We ran r²SCAN+rVV10 on Pd5Te2 (20-1) (space group #12) and found that its surface energy σ is 1.0 J/m². We ran r²SCAN on Fe6Ge2Si (10-11) (space group #189) and found that its surface energy σ is 1.6 J/m². When chalcopyrite ZnSnAs2 (116) is calculated with r²SCAN+rVV10, the surface energy σ is 0.9 J/m². We ran r²SCAN on CaSc3Ni8 (10-11) (space group #160) (spin-unpolarized) and found that its surface energy σ is 1.8 J/m². We ran r²SCAN on ZrTi2C (010) (space group #65) and found that its surface energy σ is 1.9 J/m². When Y4C5 (110) (space group #55) is calculated with r²SCAN+rVV10, the surface energy σ is 1.3 J/m². When Sn2OF5 (20-1) (space group #12) is calculated with r²SCAN+rVV10, the surface energy σ is 0.6 J/m². When the (10-14) surface of Pb2Sn2As3 (space group R-3m) is calculated with r²SCAN+rVV10, the surface energy σ is 0.6 J/m². When KZn2(BO3)Cl2 (0001) (space group #155) is calculated with r²SCAN, the surface energy σ is 0.2 J/m². When Co8Ge (411) (space group #139) is calculated with r²SCAN, the surface energy σ is 2.1 J/m². When Mg2CdZn2S5 (001) (space group #119) is calculated with r²SCAN+rVV10, the surface energy σ is 0.8 J/m². We ran r²SCAN+rVV10 on LiAcBi (30-31) (space group #187) and found that its surface energy σ is 0.9 J/m². We ran r²SCAN on the (100) surface of RhCu8 (space group I4/mmm) and found that its surface energy σ is 1.8 J/m². When Fe8Co (101) (space group #139) is calculated with r²SCAN, the surface energy σ is 2.6 J/m². We ran r²SCAN on the (001) surface of Ag2CdO4 (space group I41/amd) (remark: may be polar) and found that its surface energy σ is 0.7 J/m². When the (100) surface of γ-Ca2SiO4 (space group Pnma) is calculated with r²SCAN, the surface energy σ is 1.1 J/m².